Computed values

## CoNiO4, freestanding sheet, uniaxial ε = -2% along the shortest lattice translation
WC results
magnetic moment per atom: 0.2 μB/atom

## Sn2GeGa5 [P3m1, no. 156], in the unit cell of Sn2GeSi5
r2SCAN results
mean nearest-neighbour distance: 2.607 Å
mean bond length between the Ga site and its 4 nearest neighbours: 2.612 Å

## Sr2HfRuO6 [P4/mmm, no. 123]
PBEsol results
remark: not the ground state; doubtful
magnetic moment per atom: 0.1 μB/atom

## Pb2SnTiO6 [P4mm, no. 99]
PBE results
cell parameter a: 5.669 Å
lattice constant c: 4.306 Å
calculated density: 8.125 g cm⁻³
mean nearest-neighbour distance: 2.065 Å
d_min(Ti–first shell): 1.752 Å
largest Ti–ligand distance in the first coordination shell: 1.752 Å